First-principles data

Within r2SCAN, a neutral O vacancy defect in monoclinic Dy<sub>2</sub>O<sub>3</sub> in C2/m (site 2a at 0 0 0, O-rich) is found to have a defect formation enthalpy ΔH<sub>f</sub> of 6.86 eV.
A neutral O vacancy defect in ordered Ba<sub>0.25</sub>Sr<sub>0.75</sub>TiO<sub>3</sub> in I4mm (site 8c at 0.25 0.25 0.51, O-rich) was studied in r2SCAN, where its defect formation enthalpy ΔH<sub>f</sub> equals 5.12 eV.
Within r2SCAN, a neutral Ga vacancy defect in wurtzite GaN (Ga-rich) is found to have a defect formation enthalpy ΔH<sub>f</sub> of 7.45 eV.
A neutral Cu vacancy defect in Cu<sub>2</sub>Mg<sub>3</sub>Sc<sub>2</sub> in Cmmm (Cu-rich) was studied in r2SCAN, where its defect formation enthalpy ΔH<sub>f</sub> equals 1.27 eV.
Within r2SCAN, a neutral vanadium vacancy defect in A15 IrV<sub>3</sub> (V-rich) is found to have a defect formation enthalpy ΔH<sub>f</sub> of 3.40 eV.
Within r2SCAN, a neutral Zn vacancy defect in SrZn<sub>2</sub> in Imma (Zn-rich) is found to have a defect formation enthalpy ΔH<sub>f</sub> of 0.84 eV.
A neutral Y vacancy in Gd7YO12 in I212121 (Y-rich) was studied in r2SCAN, where its defect formation enthalpy ΔH<sub>f</sub> equals 13.59 eV.
A neutral Ag vacancy defect in maricite-type AgMgO<sub>4</sub>V (Ag-rich) was studied in r2SCAN, where its defect formation enthalpy ΔH<sub>f</sub> equals 0.95 eV.
Within r2SCAN+U, a neutral Mg vacancy defect in CoMg<sub>14</sub>MnO<sub>16</sub> in P4/mmm (site 2e at 0 0.5 0.5, Mg-rich) is found to have a defect formation enthalpy ΔH<sub>f</sub> of 4.47 eV.
Within r2SCAN, a neutral O vacancy defect in O<sub>12</sub>Rh<sub>2</sub>S<sub>3</sub> in R-3 (site 18f at 0.1 0.53 0.37, O-rich) is found to have a defect formation enthalpy ΔH<sub>f</sub> of 2.35 eV.
A neutral Ba vacancy defect in BaCrF<sub>6</sub> in C2/m (Ba-rich) was studied in r2SCAN+U, where its defect formation enthalpy ΔH<sub>f</sub> equals 12.88 eV.
Within r2SCAN, a neutral N vacancy defect in NO<sub>3</sub>Sr<sub>2</sub>Ta in Cmcm (N-rich) is found to have a defect formation enthalpy ΔH<sub>f</sub> of 3.60 eV.
Within r2SCAN+rVV10, a neutral Sn vacancy defect in In<sub>4</sub>S<sub>4</sub>Sn in Pa-3 (Sn-rich) is found to have a defect formation enthalpy ΔH<sub>f</sub> of 3.48 eV.
A neutral P vacancy in BaP2 in P21/c (site 4e at 0.32 0.63 0.97, P-rich) was studied in r2SCAN+rVV10, where its defect formation enthalpy ΔH<sub>f</sub> equals 1.21 eV.
A neutral N vacancy in Cr3GeN in P-421m (N-rich) was studied in r2SCAN, where its defect formation enthalpy ΔH<sub>f</sub> equals 2.39 eV.
Within r2SCAN, a neutral B vacancy defect in B<sub>4</sub>C in Cm (site 2a at 0.69 0 0.81, B-rich) is found to have a defect formation enthalpy ΔH<sub>f</sub> of 1.69 eV.